wurtzite AlN (space group P63mc), interstitial H, charge +1
functional: r²SCAN
remark: rough, as an atom is too loosely held to be harmonic
stretching force constant between H and N (the nearest N): 40.2 eV/Å²
stretching force constant between H and Al (the nearest Al): 1.7 eV/Å²
stretching force constant between H and Al (the 2nd to 4th nearest Al): 1.4 eV/Å²